First-principles data

Q: What does MACE-MPA-0 (machine-learned potential) give for GeSi6C6Sn in R3m, #160 ([11-20] axis strained by +2%, remaining dimensions unchanged)?
A: The elastic strain energy is 4.103 meV per atom and the uniaxial tensile stress (negative in compression) is 5.150 GPa.

Task: estimate the PBEsol result for Ge7Si in Pmm2, #25 (+1.5% biaxial strain parallel to (100)).
Answer: elastic strain energy 5.038 meV per atom and average in-plane stress (σxx + σyy)/2 (tensile > 0) 2.256 GPa